MACE-MPA-0 (machine-learned potential) run on Ti3W9Al4 [C2, monoclinic] finished: bulk modulus B0 = 228 GPa